{"formula": "SnNiAg2", "sg": "No. 31", "case": "(100) surface plane, 9.1 Å thick layer", "xc": "PBEsol", "density of states within about 0.2 eV of the Fermi level [states/eV per atom]": 0.534}
{"formula": "CdCaC2O6", "sg": "No. 14", "xc": "r2SCAN", "volume [Å³ per atom]": 12.2}
{"formula": "wurtzite AlN", "case": "neutral N-site vacancy, 36-atom supercell, N-rich conditions", "xc": "MACE-MPA-0+D3(BJ) (machine-learned potential)", "formation energy [eV]": 5.65}
{"formula": "B1 NbC", "case": "Mo at the Nb position, 1/16 substitution", "xc": "r2SCAN", "lattice constant a [Å]": 4.473, "mean distance from the doped site to its 6 nearest neighbours [Å]": 2.232, "change in volume per atom [%]": -0.519}
{"formula": "BiGaNi2", "sg": "No. 26", "xc": "PBEsol", "volume [Å³ per atom]": 15.9}
{"formula": "Ge6Si5C", "sg": "No. 156", "xc": "GFN1-xTB (tight binding)", "density of states within about 0.4 eV of the Fermi level [states/eV per atom]": 0.159}
{"formula": "ordered Ta0.6Nb0.4", "sg": "No. 12", "case": "(001) surface plane, 15.4 Å thick layer", "xc": "PBE", "calculated band gap [eV]": 0.00}
{"formula": "Mo2Ta3", "sg": "No. 69", "case": "(010) surface plane, 4.6 Å thick layer", "xc": "BLYP", "density of states within about 0.2 eV of the Fermi level [states/eV per atom]": 1.312}
{"formula": "Na3I2Cl", "sg": "No. 15", "xc": "PBEsol", "remark": "doubtful", "hole mass (harmonic mean over directions) [m_e]": 1.010}
{"formula": "ordered In0.4Al0.6As0.8Sb0.2", "sg": "No. 8", "xc": "PBEsol", "hole mass (harmonic mean over directions) [m_e]": 0.128}
{"formula": "ordered Sc0.5Al0.5N", "sg": "No. 123", "case": "(110) surface plane, 4.3 Å thick layer", "xc": "PET-OMAD-S (machine-learned potential)", "surface energy [J/m²]": 1.21}
{"formula": "ordered SrZr0.5Ti0.5O3", "sg": "No. 225", "xc": "PBE", "density [g/cm³]": 5.124, "mean distance to the nearest neighbour [Å]": 2.161, "lattice constant a [Å]": 8.102, "mean distance from Ti to its 6 nearest neighbours [Å]": 1.972, "mean distance from Zr to its 6 nearest neighbours [Å]": 2.079}
{"formula": "LiC", "sg": "No. 71", "case": "(100) surface plane, 5.4 Å thick layer", "xc": "LDA", "ionization potential [eV]": 6.15}
{"formula": "Ti5ZrN6", "sg": "No. 12", "xc": "PET-OMat-S (machine-learned potential)", "lowest optical phonon at the zone centre (negative if imaginary) [cm⁻¹]": 141.0}
{"formula": "β-InSe", "case": "neutral In-site vacancy, 32-atom supercell, Se-rich conditions", "xc": "LDA", "formation energy [eV]": 1.49}
{"formula": "cubic Sn3Y", "case": "Hf at the Y position, dopant: Hf, 25%", "xc": "r2SCAN", "remark": "doubtful", "density of states within about 0.4 eV of the Fermi level [states/eV per atom]": 0.499}